Crystal; System; Method; Remark; Result
(001)-oriented anatase TiO2 after surface hydroxylation (4.7 × 10¹⁴ terminal OH groups/cm²); "C atom (in C11H24N3Zr; bonded to 3 H and N; one of 6 alike) of reacted ZrCp(NMe2)3 (turned into C11H24N3Zr (with H from the slab, on O)), θ = 0.78 nm⁻²"; r2SCAN+rVV10; "the real surface's full reconstruction is left out; other products may be lower"; "distance from C to its nearest bonded H neighbour 1.09 Å; C-H bond length (max) 1.10 Å; r(C-N) 1.44 Å; z coordinate relative to the highest non-hydrogen atom of the slab without adsorbate 2.8 Å"
amorphous Ta2O5 with a surface OH density of 4.7 nm⁻²; "C atom (in C4H10Al; bonded to 3 H and C; C-C 1.53 Å) of the adsorbed product of the step O-H* + AlEt3 → O-AlEt2* + C2H6, θ = 0.79 nm⁻²"; r2SCAN+rVV10; "one small patch, and a learned potential made the glass; the surface is metastable, as it has a lower form; the product may have lower forms"; "distance from C to its nearest bonded H neighbour 1.09 Å; C-H bond length (max) 1.10 Å; z coordinate relative to the highest non-hydrogen atom of the slab without adsorbate 0.5 Å"
bare (0001)-oriented cobalt surface; "C atom (in C2H5; bonded to 2 H and C, and to 3 Co of the surface) of the adsorbed product of the step ZnEt2 → ZnEt* + Et*, θ = 1.19 nm⁻²"; r2SCAN+rVV10; the product may have lower forms; "distance from C to its nearest bonded H neighbour 1.11 Å; C-H bond length (max) 1.12 Å; length of the C–C bond 1.53 Å; min. C-Co bond length (to surface) 2.17 Å; max. C-Co bond length (adsorbate-substrate) 2.19 Å; z coordinate relative to the highest non-hydrogen atom of the slab without adsorbate 1.7 Å"
bare (0001)-oriented ruthenium surface; "C atom (bonded to 3 H and C; one of 4 alike) of intact adsorbed Hf(OEt)4, θ = 0.63 nm⁻²"; r2SCAN+rVV10; -; "distance from C to its nearest bonded H neighbour 1.09 Å; C-H bond length (max) 1.10 Å; length of the C–C bond 1.51 Å; z coordinate relative to the highest non-hydrogen atom of the slab without adsorbate 3.3 Å"